unsupported 6-cation-layer HfO2 (-101) slab cleaved from the monoclinic P21/c phase, bare surfaces | r2SCAN+rVV10 (remark: not checked against measurements) | mean cation–O bond length for 2-coordinate O at the surface: 1.99 angstrom | average Bader charge on surface O atoms bonded to 2 cations: -1.28 e | mean cation–O bond length for 3-coordinate O at the surface: 2.09 angstrom | average Bader charge on surface O atoms bonded to 3 cations: -1.30 e